According to DFT-r2SCAN, Zn and Hf co-doped wurtzite AlN (16.7% and 16.7% of cation sites, respectively) ((0001) epitaxial film, biaxial strain of -2%, alloy modelled by one Al32Zn8Hf8N48 SQS, spatially uniform P reversal passing through hexagonal BN-like layers) (remark: the same calculation in r2SCAN+rVV10 missed its lab check; real films switch at far lower fields) has an intrinsic coercive field from the maximum slope of the switching path, forward of 37.2 MV/cm and a backward intrinsic coercive field (maximum-slope estimate from the switching path) of 37.5 MV/cm.

According to DFT-r2SCAN, polar orthorhombic (Pca21) HfO2 with Tm on 6.25% of the cation sites and compensating vacancies on 1.56% of the O sites (stress-free, one quasi-random Hf30Tm2O63 cell, uniform polarization reversal through the tetragonal structure) (remark: the same calculation in r2SCAN+rVV10 missed its lab check; the tetragonal structure is distorted; real films switch at far lower fields) has an intrinsic coercive field from the maximum slope of the switching path, forward of 16.7 MV/cm and a backward intrinsic coercive field (maximum-slope estimate from the switching path) of 16.0 MV/cm.

At the DFT-r2SCAN level, Li and Ti co-doped wurtzite GaN (2.08% and 4.17% of cation sites, respectively) (zero stress, one Ga45Ti2LiN48 SQS supercell, coherent switching path through the planar layered-hexagonal structure) (remark: the same calculation in r2SCAN+rVV10 missed its lab check; real films switch at far lower fields) shows an intrinsic coercive field from the maximum slope of the switching path, forward of 35.5 MV/cm and a backward intrinsic coercive field (maximum-slope estimate from the switching path) of 35.6 MV/cm.

At the DFT (LDA) level, La-doped polar orthorhombic (Pca2_1) Hf0.5Zr0.5O2 with La on 6.25% of cation sites, compensating vacancies on 1.56% and uncompensated vacancies on 1.56% of the O sites (zero stress, single Hf15Zr15La2O62 SQS cell, homogeneous polarization switching with polar and spacer layers interchanged) (remark: the same calculation in r2SCAN+rVV10 missed its lab check; real films switch at far lower fields) shows an intrinsic coercive field from the maximum slope of the switching path, forward of 8.9 MV/cm and a backward intrinsic coercive field (maximum-slope estimate from the switching path) of 5.1 MV/cm.

According to DFT-r2SCAN, Mg- and Ta-codoped o-Hf0.5Zr0.5O2 (Pca2₁), Mg at 3.12% and Ta at 6.25% of the cation sublattice (no applied stress, one quasirandom Zr15Hf14Ta2MgO64 supercell, single-domain homogeneous reversal by way of the T phase (P4_2/nmc)) (remark: the same calculation in r2SCAN+rVV10 missed its lab check; real films switch at far lower fields) has an intrinsic coercive field from the maximum slope of the switching path, forward of 11.7 MV/cm and a backward intrinsic coercive field (maximum-slope estimate from the switching path) of 13.0 MV/cm.

At the DFT-PBEsol level, polar orthorhombic (Pca21) Hf0.25Zr0.75O2 with Ge on 3.12% of the cation sites (stress-free, one quasi-random Zr24Hf7GeO64 cell, uniform polarization reversal through the tetragonal structure) (remark: the same calculation in r2SCAN+rVV10 missed its lab check; real films switch at far lower fields) shows an intrinsic coercive field from the maximum slope of the switching path, forward of 9.8 MV/cm and a backward intrinsic coercive field (maximum-slope estimate from the switching path) of 9.2 MV/cm.

According to DFT-PBEsol, Zn and Ti co-doped wurtzite GaN (16.7% and 16.7% of cation sites, respectively) ((0001) epitaxial film, biaxial strain of +2%, alloy modelled by one Ga32Zn8Ti8N48 SQS, spatially uniform P reversal passing through hexagonal BN-like layers) (remark: the same calculation in r2SCAN+rVV10 missed its lab check; real films switch at far lower fields) has an intrinsic coercive field from the maximum slope of the switching path, forward of 23.5 MV/cm and a backward intrinsic coercive field (maximum-slope estimate from the switching path) of 23.2 MV/cm.

At the DFT (LDA) level, polar orthorhombic HfO2 (space group 29) with a cation-site Ti fraction of 6.25% ((001) thin film, in-plane biaxial strain +2%, one Hf30Ti2O64 quasirandom supercell, homogeneous ferroelectric switching along the Pbcm path in which O²⁻ penetrates the cation planes) (remark: the same calculation in r2SCAN+rVV10 missed its lab check; real films switch at far lower fields) shows an intrinsic coercive field from the maximum slope of the switching path, forward of 16.3 MV/cm and a backward intrinsic coercive field (maximum-slope estimate from the switching path) of 16.2 MV/cm.

At the DFT-PBEsol level, Li and Ti co-doped wurtzite GaN (8.33% and 16.7% of cation sites, respectively) (zero stress, one Ga36Ti8Li4N48 SQS supercell, coherent switching path through the planar layered-hexagonal structure) (remark: the same calculation in r2SCAN+rVV10 missed its lab check; real films switch at far lower fields) shows an intrinsic coercive field from the maximum slope of the switching path, forward of 24.4 MV/cm and a backward intrinsic coercive field (maximum-slope estimate from the switching path) of 25.8 MV/cm.

According to DFT-r2SCAN, wurtzite GaN with Mg on 16.7% of the cation sites and Sn on 16.7% of the cation sites (stress-free, one quasi-random Ga32Mg8Sn8N48 cell, uniform polarization reversal through the layered hexagonal structure) (remark: the same calculation in r2SCAN+rVV10 missed its lab check; real films switch at far lower fields) has an intrinsic coercive field from the maximum slope of the switching path, forward of 33.0 MV/cm and a backward intrinsic coercive field (maximum-slope estimate from the switching path) of 32.6 MV/cm.

According to DFT-r2SCAN, Si- and Ce-codoped o-HfO2 (Pca2₁), Si at 3.12% and Ce at 3.12% of the cation sublattice (zero stress, single Hf30SiCeO64 SQS, homogeneous polarization switching via Pbcm, O ions crossing the cation planes) (remark: the same calculation in r2SCAN+rVV10 missed its lab check; real films switch at far lower fields) has an intrinsic coercive field from the maximum slope of the switching path, forward of 18.4 MV/cm and a backward intrinsic coercive field (maximum-slope estimate from the switching path) of 20.3 MV/cm.

At the r2SCAN+rVV10 level, FE-phase HfO2 (Pca21) with [Y] = 12.5% of cation sites, compensating [V_O] = 3.12% of O sites and the dopants filling consecutive cation c-planes one by one (homogeneous switching via polar/spacer layer exchange, stress-free Hf28Y4O62 cell) (remark: this method missed its lab check; a more distorted form of the stress-free polar phase is lower; real films switch at far lower fields) shows an intrinsic coercive field from the maximum slope of the switching path, forward of 9.6 MV/cm and a backward intrinsic coercive field (maximum-slope estimate from the switching path) of 7.6 MV/cm.

According to r2SCAN+rVV10, Hf0.5Zr0.5O2 (polar orthorhombic Pca2₁) doped with Sr on 3.12% of the cation sublattice and charge-balanced by vacancies on 1.56% of O sites (biaxially strained (-3%) (001) film, single Zr16Hf15SrO63 SQS, coherent polarization reversal through the tetragonal structure) (remark: this method missed its lab check; real films switch at far lower fields) has an intrinsic coercive field from the maximum slope of the switching path, forward of 11.6 MV/cm and a backward intrinsic coercive field (maximum-slope estimate from the switching path) of 6.3 MV/cm.

According to DFT-r2SCAN, polar orthorhombic (Pca21) Hf0.5Zr0.5O2 with Ba on 6.25% of the cation sites and W on 6.25% of the cation sites (stress-free, one quasi-random Hf14Zr14Ba2W2O64 cell, uniform polarization reversal through the tetragonal structure) (remark: the same calculation in r2SCAN+rVV10 missed its lab check; the tetragonal structure is distorted; real films switch at far lower fields) has an intrinsic coercive field from the maximum slope of the switching path, forward of 8.6 MV/cm and a backward intrinsic coercive field (maximum-slope estimate from the switching path) of 20.6 MV/cm.